| Formula | Space group | System | Method | Remark | Surface energy [J/m²] |
|---|---|---|---|---|---|
| Pr3Mo2N6 | I4/mmm | (102) surface | r2SCAN | - | 1.30 |
| Li$_{2}$ZnSnSe$_{4}$ (100) | #82 | - | r²SCAN+rVV10 | - | 0.67 |
| Er$_{2}$GaS (101) | #63 | - | r²SCAN+rVV10 | - | 1.16 |
| VBO$_{4}$ (112) | #82 | - | r2SCAN | - | 0.32 |
| RbSc(SO$_{4}$)$_{2}$ (0001) | #164 | - | r²SCAN+rVV10 | - | 0.34 |
| Zr$_{4}$C$_{2}$O (100) | #12 | - | r2SCAN | - | 1.77 |
| Tb$_{2}$Al (100) | #62 | - | r2SCAN | - | 1.20 |
| Mo$_{3}$Re$_{2}$C (110) | #213 | - | r2SCAN | - | 2.92 |
| HoAlO3 | Pnma | (001) surface | r²SCAN+rVV10 | - | 2.15 |
| K$_{2}$MgTe$_{2}$ (100) | #72 | - | r²SCAN+rVV10 | - | 0.34 |
| W$_{5}$Si$_{3}$ (112) | #140 | - | r2SCAN | - | 2.43 |
| Ge$_{3}$Te$_{4}$ (100) | #12 | - | r2SCAN | - | 0.04 |
| Pb$_{2}$OSe (10-2) | #11 | - | r2SCAN | - | 0.15 |
| Al$_{2}$GeSe (110) | #122 | - | r2SCAN | - | 0.73 |
| CrCoSi (100) | #62 | - | r2SCAN | may be polar | 2.62 |
| Sc$_{3}$SbTe$_{3}$ (310) | #221 | - | r²SCAN+rVV10 | perhaps lowered by a distortion | 0.66 |